First-principles data

cyclo[CH2CH2CH2CH2CH]_ads → cyclo[CH2CH2CH2CHCH]_ads + H_ads at the tungsten (110) surface; r2SCAN+rVV10//rev-vdW-DF2 (remark: not checked against measurements); reaction energy E_rxn, non-interacting separate adsorbates: -0.84 eV
the reaction Ti(C2H5)Cl3* + H* → TiCl3* + C2H6* on Al-terminated Al3Ti(110); RPBE//rev-vdW-DF2 (remark: this method puts whole depositions too far uphill); reaction energy E_rxn, non-interacting separate adsorbates: -0.76 eV
MoOI_ads → MoI_ads + O_ads on silicon-terminated Mo3Si(110); r2SCAN+rVV10//rev-vdW-DF2 (remark: this method puts whole depositions too far uphill); reaction energy E_rxn, non-interacting separate adsorbates: 0.53 eV
SiH2I_ads → SiHI_ads + H_ads on silicon-terminated TaSi2(10-12); RPBE//rev-vdW-DF2 (remark: not checked against measurements); reaction energy E_rxn, non-interacting separate adsorbates: -0.30 eV
CH3NC(CH3)N* + O* -> CH3C(N)NCH2* + OH* on Cu (111); RPBE//rev-vdW-DF2 (remark: not checked against measurements); reaction energy E_rxn, non-interacting separate adsorbates: 0.33 eV
amorphous Si3N4 with 4.3 NH2 and 4.3 NH per nm², reaction N-H* + Si2Cl6 → N-SiCl3* + SiHCl3, 1.16 nm² cell; HSE06-D3(BJ)//r2SCAN+rVV10 (remark: not checked against measurements; its edge-sharing tetrahedra may be unusually reactive; one patch of a glass that a learned potential made; the slab has a lower form); reaction energy from the separated reactants to the adsorbed products: -1.73 eV; ΔE_rxn (separated reactants → separated products): -1.15 eV; desorption energy of the gaseous by-product: 0.58 eV
the reaction SiIN(C(CH3)(NCH3))(CH3)* → SiN(C(CH3)(NCH3))(CH3)* + I* on Ni-terminated δ-Ni2Si(100) (axes b < a < c); r2SCAN+rVV10//rev-vdW-DF2 (remark: not checked against measurements; an adsorbate has partly split; the surface itself rearranges); reaction energy E_rxn, non-interacting separate adsorbates: -0.52 eV
H-terminated Si(001)-(2×1) apart from the reaction site, with one subsurface P atom directly below the reaction site, reaction Cl* + H* → HCl(g) (recombinative desorption) at neighbouring atoms of two dimers in one row (Si-Cl and Si-H), lateral cell area of 2.36 nm²; HSE06-D3(BJ)//r2SCAN+rVV10 (remark: not checked against measurements; its electronic state is in doubt); reaction energy to the separated products: 2.13 eV; reaction energy ΔE before by-product desorption, products adsorbed: 1.95 eV